Computed values

* Co4Ga6ScTi (space group #38): HSE06 mean atomic volume 14.1 Å³/atom
* Ag3Cu2Sc (space group #44): MS-PBEl (remark: doubtful: it includes the strain energy of another functional's geometry) enthalpy of mixing ΔH_mix from the F-43m end members ScCu5 and ScAg5 -4.254 meV per atom
* AsBaGaRh2 (space group #107): r2SCAN cell parameter a 4.200 angstrom, lattice parameter c 12.11 angstrom
* ordered InAs0.2P0.6Sb0.2 (space group #1): GFN1-xTB (tight binding) longitudinal wave speed cL in a polycrystal 4.049 km s⁻¹, aggregate shear-wave velocity VS 1.883 km s⁻¹, Debye temperature (elastic) 207.7 K
* AlGa2Pt2 (space group #164), Si_Ga, 1 in 18: r²SCAN-L (remark: doubtful: it includes the strain energy of another functional's geometry) substitution energy 0.61 eV
* N2Sc3Sn (space group #194), C_N, 1 in 12: PBEsol average DOS within approximately ±0.4 eV of the Fermi level 0.264 states/eV per atom
* Al4Cr, (101)-oriented film, about 12 Å thick ({215} on the underlying tetragonal axes): PBEsol (remark: doubtful) net spin moment 0.22 μB/atom
* As2BiS3Y6 (space group #2), neutral V_S (site 2 of 2), 36-atom cell, from the pure elements: PET-MAD-S 1.6 (machine-learned potential) energy of formation 4.62 eV
* Co2NbSc (space group #123): PET-OMat-S (machine-learned potential) lowest zone-centre optic mode frequency (negative when imaginary) 127.3 cm-1
* YAgSn (space group P63mc), (10-10) surface, 16.2 Å film: r2SCAN work function φ 4.52 eV
* ordered Sn0.25Si0.75 (space group #6), neutral V_Si (site 2 of 9), 24-atom cell, Si-rich: GAM (remark: doubtful: it includes the strain energy of another functional's geometry) energy of formation 0.67 eV
* La2Sb (space group Pnma), (001) surface, 15.7 Å film: HSE06 average DOS within approximately ±0.2 eV of the Fermi level 0.889 states/eV per atom
* Al2Ga2N3P(11-20) surface (space group #160), 8.2 Å film: HSE06 theoretical direct band gap 1.474 eV
* Al2Ga6NP7 (space group #6), neutral V_Ga (site 6 of 6), 32-atom cell, from the pure elements: MACE-MPA-0 (machine-learned potential) energy of formation 3.07 eV
* ordered K1.5Na0.5AuAs (space group #6): HSE06 cell parameter a 6.091 angstrom, unit-cell edge length b 6.145 angstrom, lattice parameter c 6.298 angstrom, crystallographic density Dx 4.984 g/cc, ⟨dNN⟩ 2.899 angstrom, conventional unit-cell parameter β 104.8 °
* Cl6K2LiSc(100) surface (space group #87), 10.3 Å film: PBEsol IP 6.93 eV